| compound | symmetry | case | theory | remark | result |
|---|---|---|---|---|---|
| Y3WO7 | C2221 | Se substituting for O (site 2 of 5), 1 in 28 | HSE06 | - | density of electronic states g(E) within roughly 0.4 eV on either side of the Fermi level 0.001 states/eV per atom |
| LiBaAs | #187 | Y incorporated on the Ba sublattice (Y_Ba), 1 of 8 replaced | LDA | doubtful | M_tot per cell 0.172 μ_B; largest single-site spin moment (m_max) 0.023 μ_B |
| Pt5NiGeSi2 | I-4m2 | (100) surface, 3.9 Å film | r²SCAN | - | workfunction 4.9 eV |
| (100) arsenopyrite-type RhP2 surface | #14 | 15.8 Å slab | rev-vdW-DF2 | doubtful: it includes the strain energy of another functional's geometry | surface energy σ 1.4 J/m² |
| (110) Pt5Au surface | #123 | 5.9 Å slab | r²SCAN | doubtful | density of electronic states g(E) within roughly 0.2 eV on either side of the Fermi level 1.454 states/eV per atom |
| BaSr4Ta4O15 | #156 | - | SevenNet-l3i5 (machine-learned potential) | - | highest Gamma-point phonon wavenumber of the calculated cell 856.9 1/cm |
| KLaTi2O6 | #12 | neutral vacancy on the O sublattice (V_O) (4-fold site), supercell size: 30 atoms | HSE06 | - | average outward movement of the atoms coordinating the defect site 0.047 Å; maximum atomic displacement in the host lattice 0.399 Å |
| IrCo3Ni | R3m | (11-20) surface, 7.7 Å film | LDA | doubtful: it includes the strain energy of another functional's geometry | surface energy σ 3.2 J/m² |